DFT results

With RPBE + transition-state theory with a kT/h prefactor, we obtain for near-interface regular Zn–O bond, a-Al2O3 on a-InGaZn4O7 (0.1 Å into the amorphous InGaZn4O7 from interface 2, total charge 0, reaction: Zn-O + H2O → Zn-OH + H-O) (remark: one path at one site in one model; the bonds that change differ from those named; an end point may not be fully relaxed; more than one step, with one saddle converged; not checked against measurements) a log10 of the zero-point-corrected forward rate per second (at 125 °C) of -6.9 and a log10 of the zero-point-corrected forward rate per second (at 400 °C) of 1.4.
With r2SCAN + transition-state theory with a kT/h prefactor, we obtain for a Si dangling bond backed by two C and one N near the nitrided SiO2/4H-SiC(11-20) interface (0.6 Å into the 4H-SiC from interface 1, total charge 0, reaction: Si-H + HF → Si-F + H2) (remark: one path at one site in one model; not checked against measurements) a log10 of the zero-point-corrected forward rate per second (at 125 °C) of -0.7 and a log10 of the zero-point-corrected forward rate per second (at 400 °C) of 5.1.